{"formula": "Bi4GeTe7", "sg": "P-3m1", "xc": "r2SCAN+rVV10", "volume [Å³/atom]": 33.5}
{"formula": "Ba3AlAs3", "sg": "Cmce", "xc": "r2SCAN+rVV10", "calculated band gap [eV]": 0.90}
{"formula": "Sn6GeO8", "sg": "F-43m", "xc": "a search for surface states (r2SCAN)", "remark": "a learned potential puts a cut that couldn't be used 0.30 J/m² lower", "calculated reach of empty surface states into the gap [eV]": 0.04, "calculated reach of filled surface states into the gap [eV]": 0.04, "calculated part of the gap that surface states fill [eV]": 0.08}
{"formula": "La3YSc4O12", "sg": "Pm", "xc": "HSE06 hybrid DFT", "energy of formation [eV/atom]": -3.67}